Simulation summary

Q: What does HSE06 give for K4ZnSb2 [R-3m] (+2% biaxial strain in the (10-10) plane)?
A: The volume is 45 Å³ per atom.

Q: What does HSE06 give for MgHg6Se5Te2 [No. 160] ((0001) in-plane biaxial strain of -1.6%)?
A: The volume is 30 Å³ per atom.

Q: What does WC give for ZrAuGa [No. 216] (remark: doubtful)?
A: The hole mass (harmonic mean over directions) is 0.273 m_e.

Task: estimate the HSE06 result for Ta3Mo5 [Fmmm] (remark: without LO-TO splitting).
Answer: top optical phonon 255 cm⁻¹

Q: What does PBEsol give for K2ZrTeO6 [No. 225]?
A: The lowest optical phonon at the zone centre (negative if imaginary) is 133.9 cm⁻¹, the mean electronic relative permittivity is 4.309, the long-wavelength refractive index (mean over directions) is 2.076 and the birefringence (extraordinary less ordinary index) is 0.000.

Q: What does HSEsol+SOC give for LiAgCu [No. 156]?
A: The volume is 14 Å³ per atom.

Task: estimate the PET-OMat-S (machine-learned potential) result for LiHfIrPb [F-43m] (remark: without LO-TO splitting).
Answer: top optical phonon 340 cm⁻¹

Task: estimate the PBEsol result for AuCuCoSn [P3m1] (at 15 GPa).
Answer: volume 15 Å³ per atom